At the r2SCAN+rVV10 level, the etch step (*Ge)GeHF2 + HF(g) → *GeH + GeHF3(g) (HF breaking the last Ge-Ge back bond) on H/Ge(111) at a coverage of one H on every top-layer Ge atom (computational cell spanning 1.25 nm² in the surface plane) shows a new Ge-H bond length in the product of 1.54 angstrom.